Simulation summary

With r2SCAN+D3(BJ), we obtain for HfZrSe10 (space group Amm2) (-3.6% biaxial strain in the (001) plane) a strain energy per atom of 29.20 meV per atom and an average in-plane normal stress (+ tensile, − compressive) of -5.306 GPa.
Calculations on WTaO<sub>5</sub> (space group C2/c) with r2SCAN meta-GGA yield a unit-cell parameter a of 8.375 angstrom, a b lattice parameter of 6.366 angstrom, a unit-cell edge length c of 6.942 angstrom, a density of 8.735 g/cm3, an avg. NN distance r<sub>NN</sub> of 1.922 angstrom and a ∠(a, c) of the conventional cell of 114.0 degrees.